Crystal  Symmetry  Functional  Drude plasma frequency from r2SCAN, SOC-corrected where applicable [eV]
Hf2B2N  R-3m  the bands' velocities (r2SCAN, with PBEsol's spin-orbit correction)  4.54